With optB88-vdW, we obtain for PtPdTi [P63/mmc, #194] (remark: doubtful: it includes the strain energy of another functional's geometry) a formation energy of -0.79 eV/atom.
With PBEsol+D3, we obtain for SrZnF4 [I41/a] (remark: doubtful: it includes the strain energy of another functional's geometry) a formation energy of -3.13 eV/atom.
Calculations on ordered Mg0.25Cd0.5Zn0.25O [R3m, #160] with LDA yield a formation energy of -1.59 eV/atom.
Calculations on AlLaSe2 [P21/m, #11] with r²SCAN yield a formation energy of -1.52 eV/atom.
With SevenNet-l3i5+D3(BJ) (machine-learned potential), we obtain for Ba3Ga3Ge2SbO14 [P321] a formation energy of -2.23 eV/atom.
With r²SCAN, we obtain for ZnNb2Ti3 [Cmmm, #65] a formation energy of -0.03 eV/atom.
Calculations on BiAuKRb [P21/m, #11] with r²SCAN yield a formation energy of -0.52 eV/atom.
Calculations on Mo3Ta [Cmcm, #63] with MACE-MPA-0 (machine-learned potential) yield a formation energy of -0.12 eV/atom.
With GGA-PBEsol, we obtain for inverse Heusler CoTi2Ge a formation energy of -0.31 eV/atom.
Calculations on SnZnF6 [R-3, #148] with PET-MAD-S 1.6 (machine-learned potential) yield a formation energy of -2.33 eV/atom.
Calculations on NbInTlCsTe4 [I222, #23] with PET-OMat-S+D3(BJ) (machine-learned potential) yield a formation energy of -0.40 eV/atom.
With PET-MAD-S 1.6 (machine-learned potential), we obtain for Zn7P [Fm-3m, #225] a formation energy of 0.09 eV/atom.
Calculations on IrRuYSi2 [I-4m2, #119] with r2SCAN+SOC yield a formation energy of -1.11 eV/atom.
Calculations on Cu2Be2Ca3As4 [P-3m1, #164] with GGA-PBEsol yield a formation energy of -0.72 eV/atom.
With GGA-PBEsol, we obtain for AlZn2Y4Mg [R-3m, #166] a formation energy of -0.29 eV/atom.
With LDA, we obtain for Pt4Ru [I4/m, #87] a formation energy of 0.01 eV/atom.
Calculations on YRbTe2 [R-3m, #166] with PET-OMat-S (machine-learned potential) yield a formation energy of -1.41 eV/atom.
With LDA, we obtain for ordered Sn0.25Si0.5Ge0.25 [Cm, #8] a formation energy of 0.09 eV/atom.
With r2SCAN+D3(BJ)-ATM, we obtain for In2AlLaO6 [R-3, #148] a formation energy of -2.59 eV/atom.
Calculations on Ga6P3NSb2 [Cm, #8] with r2SCAN+SOC (remark: doubtful: it includes the strain energy of another functional's geometry) yield a formation energy of -0.25 eV/atom.
Calculations on ZrNb3C3 [R3m] with r²SCAN yield a formation energy of -0.66 eV/atom.
Calculations on ordered CsSnP0.5Sb0.5 [P3m1, #156] with r²SCAN yield a formation energy of -0.40 eV/atom.
Calculations on Ba2Bi2O2Se3 [C2/m] with optB86b-vdW (remark: doubtful: it includes the strain energy of another functional's geometry) yield a formation energy of -1.65 eV/atom.
With LDA, we obtain for W2VMo [F-43m, #216] a formation energy of -0.10 eV/atom.
Calculations on In2Al3As3Bi2 [Imm2, #44] with vdW-DF-cx (remark: doubtful: it includes the strain energy of another functional's geometry) yield a formation energy of -0.14 eV/atom.
Calculations on Cu2CdGeSe2S2 [P1] with SOGGA yield a formation energy of -0.34 eV/atom.
With PET-OMAD-S (machine-learned potential), we obtain for Ga3PtLa [I4mm, #107] a formation energy of -0.84 eV/atom.
Calculations on AgHg2InSeS3 [Cm] with MACE-MPA-0+D3(BJ) (machine-learned potential) yield a formation energy of -0.33 eV/atom.
With HSE, we obtain for SrCa2Cu [P4mm] (remark: doubtful: it includes the strain energy of another functional's geometry) a formation energy of 0.03 eV/atom.
With GGA-PBEsol, we obtain for SnO2 [P3221, #154] a formation energy of -1.35 eV/atom. When SnO2 (rutile, P42/mnm) is measured, the formation enthalpy is -138.8 kcal/mol.
Calculations on HgCs2S2 [I4/mmm, #139] with SCAN (remark: doubtful: it includes the strain energy of another functional's geometry) yield a formation energy of -1.03 eV/atom.
With GGA-PBEsol, we obtain for Ni2LaAlAs2 [P-3m1, #164] a formation energy of -0.79 eV/atom.